Simulation summary

DFT-PBEsol gives Mn substituting for Cu in Pt7Cu2 (P-31m) (1 in 6) a substitution energy E_sub of -0.78 eV.
DFT-HSE06 gives substitutional Y in alpha-Sn (Fd3̄m) (1 in 32) (remark: doubtful) a substitution energy E_sub of 0.92 eV.
DFT-PBEsol predicts that Tl substituting for In (site 2 of 4) in RhIn5 (Pmma) (1 in 20) has a substitution energy E_sub of 0.11 eV.
MACE-MPA-0 (machine-learned potential) predicts that a substitutional O impurity at the N site (next to 1 In and 5 Sc) in Sc₄InGaN₆ (Pm) (1 in 12) has a substitution energy E_sub of -3.04 eV.
DFT-PBEsol gives a substitutional As impurity at the Si site (site 2 of 5) in Si₄C (Imm2) (1 in 40) (remark: doubtful: it relaxed to a cell whose proportions differ from the given one's by over 8%) a substitution energy E_sub of 1.26 eV.
DFT-r2SCAN gives Te substituting for P (site 1 of 2) in CaP (P-62m) (1 in 18) (remark: doubtful) a substitution energy E_sub of 0.59 eV.
DFT-PBEsol predicts that a substitutional As impurity at the P site (site 2 of 3) in Y₂RuNi₃P₄ (P4̄m2) (1 in 16) has a substitution energy E_sub of 0.74 eV.
DFT-PBEsol predicts that a substitutional F impurity at the N site in Ti₂ZnN MAX phase (1 in 8) has a substitution energy E_sub of 1.35 eV.
PET-OMat-S (machine-learned potential) predicts that a substitutional Cd impurity at the Mg site in MgIn₂ (I4/mmm) (1 in 9) has a substitution energy E_sub of 0.19 eV.
MACE-MPA-0 (machine-learned potential) gives a substitutional Bi impurity at the Si site in Ir₃Si (I4/mcm) (1 in 8) a substitution energy E_sub of 3.77 eV.
r²SCAN+rVV10+SOC gives Cd substituting for In (site 2 of 2) in Mg5In4Ga (P4/mmm) (1 in 16) (remark: doubtful: it includes the strain energy of another functional's geometry) a substitution energy E_sub of 0.12 eV.
vdW-DF3-opt2 gives a substitutional Sb impurity at the As site (6-fold site) in SrCaZnAs₂ (Cmc2₁) (1 in 12) (remark: doubtful: it includes the strain energy of another functional's geometry) a substitution energy E_sub of 0.47 eV.
DFT-r2SCAN gives a substitutional Ga impurity at the Sn site in La₃Ir₂PtSn₃ (P31m) (1 in 9) a substitution energy E_sub of 0.29 eV.
PET-OMat-S (machine-learned potential) gives Bi substituting for Sn in Sr2SnI6 (R-3m) (1 in 4) (remark: doubtful: it includes the strain energy of another functional's geometry) a substitution energy E_sub of 1.17 eV.
optB86b-vdW predicts that a substitutional Nb impurity at the W site in VWCr₂ (P4/mmm) (1 in 8) (remark: doubtful: it includes the strain energy of another functional's geometry) has a substitution energy E_sub of 0.31 eV.
DFT-r2SCAN predicts that Br substituting for Te in AgInTe2 (I-42d) (1 in 16) has a substitution energy E_sub of 0.38 eV.
PET-OMat-S (machine-learned potential) predicts that a substitutional Cr impurity at the Ti site in H-phase Ti₂AlN (1 in 16) has a substitution energy E_sub of 1.66 eV.
PET-OMat-S (machine-learned potential) gives a substitutional P impurity at the Te site (site 1 of 2) in Cd₅Se₃Te₂ (Cm) (1 in 6) a substitution energy E_sub of 1.25 eV.
MACE-MPA-0 (machine-learned potential) gives a substitutional In impurity at the Sn site in chalcopyrite-type ZnSnSb₂ (1 in 8) a substitution energy E_sub of -0.08 eV.
DFT-PBEsol predicts that S substituting for O in La4Cu2O (I4/mmm) (1 in 5) has a substitution energy E_sub of 2.90 eV.
DFT-r2SCAN gives a substitutional Au impurity at the Ni site (next to 2 Cr, 2 Fe and 8 Ni) in CrFeNi₆ (P4/mmm) (1 in 24) a substitution energy E_sub of 0.61 eV.
DFT-HSE06 predicts that a substitutional C impurity at the P site in LaRhP (I4₁md) (1 in 10) (remark: doubtful: it includes the strain energy of another functional's geometry) has a substitution energy E_sub of 3.48 eV.
DFT-PBEsol predicts that a substitutional Sb impurity at the Te site (site 2 of 7) in Sn₃Ge₅SeTe₇ (P1) (1 in 14) (remark: doubtful) has a substitution energy E_sub of 0.47 eV.
vdW-DF2 predicts that a substitutional Ni impurity at the Pt site (4-fold site) in Ca₂TaPt₃Si₄ (C222) (1 in 9) has a substitution energy E_sub of 0.97 eV.